First-principles data

Formula & Space group & Theory & Result \\
\hline
BiMoF$_{6}$ & R$\bar{3}$ & r²SCAN+U & volume per atom 16.2 Å^3/atom \\
RbSrBr$_{2}$Cl & Cmcm & r²SCAN+rVV10 & conduction-band density-of-states effective mass 0.43 m0; N$_{c}$ at room temperature 7e+18 cm⁻³; CB1–CB2 separation 0.37 eV; valence-band hole effective mass 3.2 m0; hole DOS effective mass 2.6 m0; valence-band effective DOS at room temperature 1e+20 cm⁻³ \\
NaTlIBr & R3m & r²SCAN + spin-orbit coupling & VB spin splitting 43 meV; valence-band spin-splitting strength α$_{v}$ 0.39 eV Å; SOC-induced conduction-band spin splitting 620 meV \\
Cs$_{3}$Pt$_{2}$O$_{4}$ & Cmcm & r²SCAN & largest sphere-integrated spin magnetic moment 0.20 μ_B; energy of the lowest competing magnetic order relative to the lowest altermagnetic order -0.5 meV per magnetic atom \\
SrAuIn & Pnma & r²SCAN & absorptive part of the interband relative permittivity at 3 eV 9.6; absorptive part of the interband relative permittivity at 5 eV 5.0 \\
CaPtAl11 & C2/m & r²SCAN & heat of formation -0.25 eV per atom \\
La$_{4}$BiAs$_{2}$P & P2/m & r²SCAN+rVV10 & single-crystal elastic constant C46 18.3 GPa \\
Rb$_{4}$AgAuBi$_{2}$ & C2/m & r²SCAN shifted to the HSE06 gap + spin-orbit coupling & calculated absorption edge offset above E$_{g}$ 0.46 eV; E$_{onset}$ (direct absorption, α = 10/μm) 1.87 eV; α$_{direct}$ at λ = 589 nm 26 per μm; limiting efficiency of a 0.5-micrometre-thick solar cell based on the direct absorption spectrum 20.5 % \\
GdNiC$_{2}$ & Amm2 & r²SCAN & bulk modulus B$_{0}$ 161 GPa \\
Ta$_{7}$Nb$_{5}$ & Immm & r²SCAN & NN Ta–Nb separation 2.84 Å; nearest-neighbour spacing d(Ta–Ta) 2.87 Å \\
C11H13BrN2O & P21 & r²SCAN+rVV10 & ΔE(VB1–VB2) 0.00 eV \\
YCrC$_{2}$ & P6$_{3}$/mmc & r²SCAN & shear modulus μ 120 GPa; Young's modulus (Y) 288 GPa; Poisson's ratio σ 0.20; D$_{calc}$ 5.71 g/cm³; bulk modulus 155 GPa; universal elastic anisotropy (A$_{U}$) 0.20 \\
IrAsS & Pca2$_{1}$ & r²SCAN & hole effective mass along the a axis 0.75 m0; effective hole mass along the crystallographic c axis 0.76 m0; b-axis hole effective mass 0.85 m0 \\
Ba$_{2}$CuO$_{2}$F$_{2}$ & I4/mmm & r²SCAN & heat of formation -2.85 eV per atom \\
CaIn6Bi2 & C2/m & r²SCAN+rVV10 & bare plasma frequency ω$_{pl}$ 4.82 eV; Fermi velocity v$_{F}$ (rms) 8.14 ×10⁵ m/s; ρλ 18.4 ×10⁻¹⁶ Ω m²; lowest plasma frequency ω$_{p}$ 4.43 eV; largest intraband plasma frequency 5.17 eV; resistivity × MFP along the best axis 16.3 ×10⁻¹⁶ Ω m² \\
Rb2KSbS4 & I-42m & r²SCAN+rVV10 shifted to the HSE06 gap & static refractive index n(0) 1.99; high-frequency dielectric constant ε$_{∞}$ 3.97; refractive index at 589 nm 2.08; zero-frequency electronic birefringence Δn(0) 0.007; birefringence at 589 nm 0.007; Abbe number V$_{d}$ 16 \\
Hf$_{3}$C$_{2}$P & P6$_{3}$/mmc & r²SCAN & ρλ along the worst axis 108 ×10⁻¹⁶ Ω m² \\
BaTi(PO$_{4}$)$_{2}$ & P$\bar{3}$m1 & r²SCAN & heat of formation -2.95 eV per atom \\
Hf3Al2N & P4132 & r²SCAN & single-crystal elastic constant C11 290 GPa; single-crystal elastic constant C12 93.6 GPa; single-crystal elastic constant C44 98.2 GPa \\
SrSc4In5 & P4/mmm & r²SCAN & bare plasma frequency ω$_{pl}$ 2.97 eV; Fermi velocity v$_{F}$ (rms) 3.54 ×10⁵ m/s; ρλ 23.8 ×10⁻¹⁶ Ω m²; lowest plasma frequency ω$_{p}$ 1.88 eV; largest intraband plasma frequency 3.38 eV; resistivity × MFP along the best axis 17.7 ×10⁻¹⁶ Ω m² \\
TiTa2W2Mo4 & C2/m & r²SCAN & Ti 3d electron count per atom (filled states) 2.8; occupied Ti 3d band center relative to the Fermi level -1.51 eV; Ta 5d electron count per atom (filled states) 3.9; occupied Ta 5d band center relative to the Fermi level -2.28 eV; W 5d electron count per atom (filled states) 5.0; occupied W 5d band center relative to the Fermi level -2.31 eV \\
RbNaCdCl$_{4}$ & P2$_{1}$/m & r²SCAN+rVV10 & Rb 4p electron count per atom (filled states) 6.0; band center ε_4p − E$_{VBM}$ of occupied Rb states -8.67 eV; Cd 4d electron count per atom (filled states) 10; band center ε_4d − E$_{VBM}$ of occupied Cd states -6.55 eV; Cl 3p electron count per atom (filled states) 5.7; band center ε_3p − E$_{VBM}$ of occupied Cl states -1.12 eV \\
Ca$_{2}$Ir$_{4}$Ge$_{3}$Si & P$\bar{4}$m2 & r²SCAN & calculated E$_{g}$ (with SOC) 0.00 eV \\
Li$_{2}$CuF$_{4}$ & P4$_{1}$22 & r²SCAN shifted to the HSE06 gap & ordinary index n$_{o}$ at 589 nm (E ⊥ c) 1.45; real part of the refractive index for E ∥ c at 589 nm 1.40 \\